First-principles data

| Formula | Theory | Remark | Thermochemical threshold energy at 0 K [eV] |
|---|---|---|---|
| GaO⁺ + OH + 2e⁻ channel in electron ionization of gas-phase GaO(OH) | r2SCAN-D4//ωB97X-D3(BJ) | not checked against measurements | 13.61 |